MoAgO2F4 (P2/m, no. 10) | r2SCAN+U | net magnetization: 0.00 Bohr magnetons per atom
TcVLi4O8 (F-43m, no. 216) | r2SCAN | net magnetization: 0.00 Bohr magnetons per atom
Mg3TeSeS (P21, no. 4) | r2SCAN+rVV10 | ρ_calc: 3.20 g/cm³ | decomposition energy ΔE_d (compound minus competing phases): 37 meV atom⁻¹ | atomisation energy per atom: 3.65 eV atom⁻¹
MoHg2O4 (P2/c, no. 13) | r2SCAN+rVV10 | ρ_calc: 7.15 g/cm³ | decomposition energy ΔE_d (compound minus competing phases): 51 meV atom⁻¹ | atomisation energy per atom: 4.05 eV atom⁻¹
NdAgCl4 (I41/a) | r2SCAN | ρ_calc: 4.21 g/cm³ | decomposition energy ΔE_d (compound minus competing phases): 25 meV atom⁻¹
NiB3P5 (Pmma, no. 51) | PBE | compression modulus: 147 GPa
SnNi4Ge3 (Pm, no. 6) | r2SCAN | net magnetization: 0.00 Bohr magnetons per atom
HfLuRbO4 (C2/m, no. 12) | r2SCAN | net magnetization: 0.00 Bohr magnetons per atom
PtRb2S2 (Immm, no. 71), start: r²SCAN | GW (G0W0@r2SCAN) | theoretical E_gap: 2.77 eV
Al5AgS8 (F-43m, no. 216) | HSE06 | theoretical direct gap E_g^dir: 2.41 eV
NbSiO4 (I41/amd) | r2SCAN | ρ_calc: 4.80 g/cm³ | decomposition energy ΔE_d (compound minus competing phases): 101 meV atom⁻¹ | atomisation energy per atom: 6.55 eV atom⁻¹
K2NiO3 (C2/c) | r2SCAN+U | ρ_calc: 3.44 g/cm³ | decomposition energy ΔE_d (compound minus competing phases): 60 meV atom⁻¹
CsVCl6 (R-3m) | DD-r2SCANH with spin-orbit coupling | theoretical E_gap: 2.22 eV
ZrAg2Se3 (C2/m, no. 12) | HSE06 | theoretical direct gap E_g^dir: 1.11 eV
MnPbF6 (R-3, no. 148) | r2SCAN+U | theoretical direct gap E_g^dir: 3.09 eV
NaCa2LaS4 (I4/mmm) | HSEsol | theoretical direct gap E_g^dir: 3.13 eV | ρ_calc: 3.28 g/cm³ | decomposition energy ΔE_d (compound minus competing phases): 14 meV atom⁻¹